Calculated properties

SrPd5Te2 (space group Immm) was studied in r2SCAN, where its shear modulus equals 16.9 GPa, its Young's modulus equals 47.9 GPa, its Poisson ratio equals 0.42, its density equals 8.82 g/cm³, its hydrostatic bulk modulus equals 94.0 GPa and its universal anisotropy index equals 2.6.
Cu2CdGeSe3S (space group Cm, monoclinic) was studied in r2SCAN, where its shear modulus equals 26.0 GPa, its Young's modulus equals 69.1 GPa, its Poisson ratio equals 0.33, its density equals 5.43 g/cm³, its hydrostatic bulk modulus equals 66.9 GPa and its universal anisotropy index equals 0.91.
Within r2SCAN, PrMgPt (space group P-62m, hexagonal) is found to have a shear modulus of 24.8 GPa, a Young's modulus of 67.5 GPa, a Poisson ratio of 0.36, a density of 8.68 g/cm³, a hydrostatic bulk modulus of 80.5 GPa and a universal anisotropy index of 0.31.
LiZn13 (space group Fm-3c, cubic) was studied in r2SCAN, where its shear modulus equals 52.7 GPa, its Young's modulus equals 130 GPa, its Poisson ratio equals 0.23, its density equals 6.54 g/cm³, its hydrostatic bulk modulus equals 80.6 GPa and its universal anisotropy index equals 0.28.